Computed values

At the PBEsol on r2SCAN+rVV10 geometries level, an isolated slab with 6 metal-atom layers built from bulk ferroelectric Pca21 HfO₂ in the (001) orientation (polar axis c, at -3% biaxial strain, with 1 × (OH⁻ added on the positive face and H⁺ added on the negative face) per 25 Å² cell) (remark: not checked against measurements) shows a surface energy per unit area (mean of both faces, relative to the equally strained crystal and free H2O at 0 K) of 1.3 J/m^2, an energy relative to the bulk monoclinic (P21/c) phase without strain and free H2O at 0 K of 479.4 meV per cation and a parent-crystal energy at the film's strain, referenced to the bulk monoclinic P21/c phase at zero strain of 157.1 meV per cation. At the rev-vdW-DF2 level, CH3C adsorbed on Ru(0001) shows a closest C(ads)–Ru(surf) contact of 2.02 Å, a carbon–carbon bond length in the adsorbate of 1.50 Å and a d(C–H) in the adsorbate of 1.10 Å. According to RPBE on rescaled r2SCAN geometries, H bound to the Al vacancy in Al1 Mo3 (space group Pm-3n) (remark: not checked against measurements) has a base-10 logarithm of the number of vacancies per host atom needed to bind half of the hydrogen atoms at 100 °C of -13.1, a base-10 logarithm of the number of vacancies per host atom needed to bind half of the hydrogen atoms at 400 °C of -7.5 and a base-10 logarithm of the number of vacancies per host atom needed to bind half of the hydrogen atoms at 800 °C of -4.9. At the LAK on r2SCAN geometries level, an O atom (bonded to 2 In and 1 Ga; 2.63 Å from the defect) at interstitial H (charge -1; as H on metal; nearest metals Ga at 1.5 Å, Ga at 2.6 Å, Ga at 2.9 Å, In at 2.9 Å and In at 3.3 Å) in amorphous In-Ga oxide (In:Ga = 2:1) (remark: such values missed their lab check; a learned potential made the glass; usually not the lowest form at this charge; includes a lasting rearrangement of the glass) shows a ¹⁷O quadrupolar coupling constant C_Q of 2.93 MHz. At the ωB97M-V//ωB97X-D3(BJ) level, the gas-phase dissociation WCp(CO)2(NO) → WCp(CO)2 + NO (remark: not checked against measurements; far from the other functionals; a ground state's spin is unsure) shows a BDE(0 K) of 3.75 eV. According to RPBE//rev-vdW-DF2, SiCl₂OC(CH₃)(CHC(CH₃)(O))* → acac* + SiCl₂* on Co/Si-terminated CoSi(100) (acac: acetylacetonate) (remark: not checked against measurements) has a reaction energy relative to isolated adsorbed species, without coadsorbate interactions of 0.70 eV. At the r2SCAN+rVV10//rev-vdW-DF2 level, Al(CH3CH(CH2)CH3)2 adsorbed on Al-terminated θ-CuAl2(001) (remark: the same calculation in rev-vdW-DF2 missed its lab check) shows a formation energy, ΔE_form, using solid Al, CH₄ gas and H₂ gas as references of 5.01 eV. At the transition-state theory on ωB97M-V with Lindemann falloff level, the gas-phase reaction SiH3Br → SiH2 + HBr (remark: this method missed its lab check on main-group rates; the saddle lies below the separated products) shows a log10 k (s⁻¹) at 300 °C in 100 Pa N₂ of -14.2.